DFT results

Hf5NbMn6 [Immm, #71]; r²SCAN; niobium site moment: -1.00 Bohr magnetons